DFT results

Formula	Space group	Method	Calculated energy band gap [eV]
La5V3O7S6	Pmmn	r2SCAN	0.0